| crystal | symmetry | case | method | work function Φ [eV] |
|---|---|---|---|---|
| (001) HfCuSi surface | Pnma | - | DFT-r2SCAN | 4.6 |
| Hf2Co2H | Cmce | (010) surface | DFT-PBEsol | 3.9 |
| (211) FeNi$_{2}$Pt$_{2}$ surface | P4/m | - | DFT-r2SCAN | 5.1 |
| V5O12 | I-4 | (310) surface | DFT-r2SCAN | 6.3 |